With transition-state theory on r2SCAN+rVV10, we obtain for H2O adsorbed on a full inhibitor layer of ethanol (bound by EtOH + OH* → C2H5O* + H2O; 5.4 per nm²) on amorphous Al2O3 with 7.2 OH per nm² (1.11 nm² cell) (remark: this method missed its lab check on layers' densities and losses; one patch of a glass that a learned potential made; the reference surface relaxed to a lower form; the slab has a lower form) an Arrhenius activation energy of molecular desorption at 250 °C of 0.76 eV, a log10 of the attempt frequency for molecular desorption in s⁻¹ at 250 °C of 16.1, a log10 of the rate constant for non-dissociative desorption in s⁻¹ at 150 °C of 7.1, a log10 of the rate constant for non-dissociative desorption in s⁻¹ at 250 °C of 8.8, a log10 of the rate constant for non-dissociative desorption in s⁻¹ at 350 °C of 10.0 and a log10 of the rate constant for non-dissociative desorption in s⁻¹ at 450 °C of 10.8.
With transition-state theory on HSE06-D3(BJ)//r2SCAN+rVV10, we obtain for dicarbonyl(cyclopentadienyl)(ethyl)ruthenium adsorbed on AlN(0001) with three NH2 and one NH3 per four surface Al atoms (surface cell area 1.00 nm²) (remark: not checked against measurements; the polar slab has an unscreened field) an Arrhenius activation energy of molecular desorption at 250 °C of 0.54 eV, a log10 of the rate constant for non-dissociative desorption in s⁻¹ at 150 °C of 11.2 and a log10 of the rate constant for non-dissociative desorption in s⁻¹ at 250 °C of 12.5.
With transition-state theory on optB88-vdW//r2SCAN+rVV10, we obtain for tetrakis(ethylmethylamido)hafnium adsorbed on a full inhibitor layer of aniline (bound by aniline → C6H6N* + ½ H2; 1.9 per nm²) on clean ruthenium (0001) surface (surface cell area 1.57 nm²) (remark: not checked against measurements; with estimated vibrations) an Arrhenius activation energy of molecular desorption at 250 °C of 1.25 eV, a log10 of the rate constant for non-dissociative desorption in s⁻¹ at 150 °C of 5.5, a log10 of the rate constant for non-dissociative desorption in s⁻¹ at 250 °C of 8.4 and a log10 of the rate constant for non-dissociative desorption in s⁻¹ at 350 °C of 10.3.
With transition-state theory on HSE06-D3(BJ)//r2SCAN+rVV10, we obtain for 3-hexyne adsorbed on β-Si3N4(0001) with 6.0 OH and 6.0 NH per nm² (1.50 nm² cell) (remark: not checked against measurements; the slab has a lower form) an Arrhenius activation energy of molecular desorption at 250 °C of 0.56 eV, a log10 of the rate constant for non-dissociative desorption in s⁻¹ at 150 °C of 10.2, a log10 of the rate constant for non-dissociative desorption in s⁻¹ at 250 °C of 11.5, a log10 of the rate constant for non-dissociative desorption in s⁻¹ at 350 °C of 12.3 and a log10 of the rate constant for non-dissociative desorption in s⁻¹ at 450 °C of 12.9.
With transition-state theory on ωB97M-V//r2SCAN+rVV10, we obtain for HfCl4 adsorbed on a full inhibitor layer of acetic acid (bound by AcOH + OH* → C2H3O2* + H2O; 4.1 per nm²), less one molecule per cell, on amorphous MoO3 with 4.1 OH per nm² (a model of molybdenum's native oxide) (1.46 nm² cell) (remark: not checked against measurements; a better pose may have been missed; a structure isn't fully relaxed; one patch of a glass that a learned potential made; the reference layer relaxed to a lower form; with estimated vibrations) an Arrhenius activation energy of molecular desorption at 250 °C of 1.17 eV, a log10 of the rate constant for non-dissociative desorption in s⁻¹ at 150 °C of 3.9, a log10 of the rate constant for non-dissociative desorption in s⁻¹ at 250 °C of 6.5 and a log10 of the rate constant for non-dissociative desorption in s⁻¹ at 350 °C of 8.3.
With transition-state theory on optB88-vdW//r2SCAN+rVV10, we obtain for Mo(C6H6)2 adsorbed on a full inhibitor layer of butanethiol (bound by BuSH → C4H9* + S* + ½ H2; 2.7 per nm²) on bare W(110) (1.48 nm² cell) (remark: not checked against measurements; a structure isn't fully relaxed; with estimated vibrations) an Arrhenius activation energy of molecular desorption at 250 °C of 0.82 eV, a log10 of the rate constant for non-dissociative desorption in s⁻¹ at 150 °C of 6.7, a log10 of the rate constant for non-dissociative desorption in s⁻¹ at 250 °C of 8.6 and a log10 of the rate constant for non-dissociative desorption in s⁻¹ at 350 °C of 9.8.
Calculations on MoO2Cl2 adsorbed on a full inhibitor layer of hexanethiol (bound by HexSH → C6H13* + S* + ½ H2; 2.6 per nm²), less one molecule per cell, on clean molybdenum (110) surface (surface cell area 1.54 nm²) with transition-state theory on optB88-vdW//r2SCAN+rVV10 (remark: not checked against measurements; the inhibitors move aside, over an unknown barrier; with estimated vibrations) yield an Arrhenius activation energy of molecular desorption at 400 °C of 4.11 eV, a log10 of the rate constant for non-dissociative desorption in s⁻¹ at 250 °C of -21.4, a log10 of the rate constant for non-dissociative desorption in s⁻¹ at 400 °C of -12.6 and a log10 of the rate constant for non-dissociative desorption in s⁻¹ at 550 °C of -7.0.
Calculations on tetraisopropoxohafnium adsorbed on amorphous TiO2 surface with an OH density of 4.1 nm⁻² (surface cell area 1.46 nm²) with transition-state theory on rev-vdW-DF2//r2SCAN+rVV10 (remark: not checked against measurements; one patch of a glass that a learned potential made) yield an Arrhenius activation energy of molecular desorption at 250 °C of 2.33 eV, a log10 of the rate constant for non-dissociative desorption in s⁻¹ at 150 °C of -4.3, a log10 of the rate constant for non-dissociative desorption in s⁻¹ at 250 °C of 1.0, a log10 of the rate constant for non-dissociative desorption in s⁻¹ at 350 °C of 4.6 and a log10 of the rate constant for non-dissociative desorption in s⁻¹ at 450 °C of 7.2.
Calculations on tetrakis(dimethylamido)molybdenum adsorbed on Cu2O(100) with 5.6 bridging OH per 100 Å² (model for the native oxide on copper) (surface cell area 1.43 nm²) with transition-state theory on rev-vdW-DF2//r2SCAN+rVV10 (remark: not checked against measurements) yield an Arrhenius activation energy of molecular desorption at 250 °C of 0.79 eV, a log10 of the rate constant for non-dissociative desorption in s⁻¹ at 150 °C of 8.6, a log10 of the rate constant for non-dissociative desorption in s⁻¹ at 250 °C of 10.5, a log10 of the rate constant for non-dissociative desorption in s⁻¹ at 350 °C of 11.7 and a log10 of the rate constant for non-dissociative desorption in s⁻¹ at 450 °C of 12.5.
With transition-state theory on HSE06-D3(BJ)//r2SCAN+rVV10, we obtain for BCl3 adsorbed on amorphous SiO2 surface with an OH density of 4.1 nm⁻² (surface cell area 1.45 nm²) (remark: not checked against measurements; one patch of a glass that a learned potential made; the slab has a lower form) an Arrhenius activation energy of molecular desorption at 250 °C of 0.81 eV, a log10 of the rate constant for non-dissociative desorption in s⁻¹ at 150 °C of 7.6, a log10 of the rate constant for non-dissociative desorption in s⁻¹ at 250 °C of 9.4, a log10 of the rate constant for non-dissociative desorption in s⁻¹ at 350 °C of 10.7 and a log10 of the rate constant for non-dissociative desorption in s⁻¹ at 450 °C of 11.6.
With transition-state theory on optB88-vdW//r2SCAN+rVV10, we obtain for tricarbonyl(cycloheptatriene)molybdenum adsorbed on bare TiN(100) surface (surface cell area 1.16 nm²) (remark: not checked against measurements; the adsorbed molecule has a nearly broken bond) an Arrhenius activation energy of molecular desorption at 250 °C of 2.06 eV, a log10 of the rate constant for non-dissociative desorption in s⁻¹ at 150 °C of -5.2, a log10 of the rate constant for non-dissociative desorption in s⁻¹ at 250 °C of -0.4, a log10 of the rate constant for non-dissociative desorption in s⁻¹ at 350 °C of 2.7 and a log10 of the rate constant for non-dissociative desorption in s⁻¹ at 450 °C of 5.0.
Calculations on MoF6 adsorbed on clean cobalt (0001) surface (surface cell area 0.84 nm²) with transition-state theory on r2SCAN+rVV10 yield an Arrhenius activation energy of molecular desorption at 250 °C of 1.74 eV, a log10 of the attempt frequency for molecular desorption in s⁻¹ at 250 °C of 15.7, a log10 of the rate constant for non-dissociative desorption in s⁻¹ at 150 °C of -5.1, a log10 of the rate constant for non-dissociative desorption in s⁻¹ at 250 °C of -1.1, a log10 of the rate constant for non-dissociative desorption in s⁻¹ at 350 °C of 1.6 and a log10 of the rate constant for non-dissociative desorption in s⁻¹ at 450 °C of 3.5.
With transition-state theory on r2SCAN+rVV10, we obtain for GeCl4 adsorbed on buckled-dimer p(2×2) phase of the clean (100) face of germanium (surface cell area 1.28 nm²) an Arrhenius activation energy of molecular desorption at 250 °C of 0.36 eV, a log10 of the attempt frequency for molecular desorption in s⁻¹ at 250 °C of 15.7, a log10 of the rate constant for non-dissociative desorption in s⁻¹ at 150 °C of 11.5, a log10 of the rate constant for non-dissociative desorption in s⁻¹ at 250 °C of 12.3 and a log10 of the rate constant for non-dissociative desorption in s⁻¹ at 350 °C of 12.8.
With transition-state theory on rev-vdW-DF2//r2SCAN+rVV10, we obtain for (dimethylamino)dimethyl(octyl)silane adsorbed on bare Cu(111) (1.48 nm² cell) (remark: this method missed its lab check on desorption; crowded by its periodic images) an Arrhenius activation energy of molecular desorption at 250 °C of 1.35 eV, a log10 of the rate constant for non-dissociative desorption in s⁻¹ at 150 °C of 4.5, a log10 of the rate constant for non-dissociative desorption in s⁻¹ at 250 °C of 7.6, a log10 of the rate constant for non-dissociative desorption in s⁻¹ at 350 °C of 9.7 and a log10 of the rate constant for non-dissociative desorption in s⁻¹ at 450 °C of 11.2.
With transition-state theory on HSE06-D3(BJ)//r2SCAN+rVV10, we obtain for tetrakis(dimethylamido)hafnium adsorbed on a full inhibitor layer of butanethiol (bound by BuSH + OH* → C4H9S* + H2O; 3.0 per nm²) on hydroxylated monoclinic ZrO2(-111), with 4.5 bridging OH per nm² (1.33 nm² cell) (remark: not checked against measurements; with estimated vibrations) an Arrhenius activation energy of molecular desorption at 250 °C of 0.99 eV, a log10 of the rate constant for non-dissociative desorption in s⁻¹ at 150 °C of 7.2, a log10 of the rate constant for non-dissociative desorption in s⁻¹ at 250 °C of 9.5 and a log10 of the rate constant for non-dissociative desorption in s⁻¹ at 350 °C of 11.0.
Calculations on tetrakis(dimethylamido)hafnium adsorbed on a full inhibitor layer of acetic acid (bound by AcOH + OH* → C2H3O2* + H2O; 3.8 per nm²), less one molecule per cell, on amorphous-like RuO2 layer on Ru(0001) with 3.8 surface OH per nm² (modelling Ru's native oxide) (surface cell area 1.57 nm²) with transition-state theory on r2SCAN+rVV10 (remark: not checked against measurements; a better pose may have been missed; one patch of a glass that a learned potential made; the reference layer relaxed to a lower form; with estimated vibrations) yield an Arrhenius activation energy of molecular desorption at 250 °C of 1.00 eV, a log10 of the attempt frequency for molecular desorption in s⁻¹ at 250 °C of 19.1, a log10 of the rate constant for non-dissociative desorption in s⁻¹ at 150 °C of 7.2, a log10 of the rate constant for non-dissociative desorption in s⁻¹ at 250 °C of 9.5 and a log10 of the rate constant for non-dissociative desorption in s⁻¹ at 350 °C of 11.0.